First-principles data

formula & space group & method & result \\
\hline
Y3Cr5O12 & Ia-3d & PBEsol+DMFT & maximum long-time d-shell magnetic moment in the paramagnetic phase 2.909 μ_B; largest equal-time local magnetic moment of any d shell 3.043 μ_B \\
LaNbP2 & R-3m & PBEsol+DMFT & maximum long-time d-shell magnetic moment in the paramagnetic phase 0.112 μ_B; largest equal-time local magnetic moment of any d shell 1.745 μ_B; quasiparticle mass enhancement 1.104 \\